First-principles data

At the r2SCAN on HSE06 geometries level, the Si_Al–Si_Al center in θ-Al2O3 (charge +1, spin 1/2, on the Al site with 4 O at a mean 1.77 Å and the Al site with 4 O at a mean 1.77 Å, about Cs symmetry, nucleus: O with 1 Si at 1.71 Å and 3 Al at 2.00 to 2.06 Å, 1.71 Å from the atom with the most spin, mean of 2 alike) (remark: this charge is never the stable one; in a test radical the isotropic part was over 25% off the all-electron value) shows an isotropic hyperfine parameter a for ¹⁷O of -67.2 MHz and an electron–nuclear dipolar coupling constant T for ¹⁷O (A∥ = A_iso + 2T) of -7.42 MHz.

According to r2SCAN on HSE06 geometries, the La_Zr–La_Zr center in baddeleyite (ZrO2) (charge -1, spin 1/2, about C1 symmetry, nucleus: O with 3 Zr at 2.06 to 2.15 Å, 2.56 Å from the atom with the most spin) (remark: this charge is never the stable one; in a test radical the isotropic part was over 25% off the all-electron value) has an isotropic hyperfine parameter a for ¹⁷O of -17.2 MHz and an electron–nuclear dipolar coupling constant T for ¹⁷O (A∥ = A_iso + 2T) of -13.6 MHz.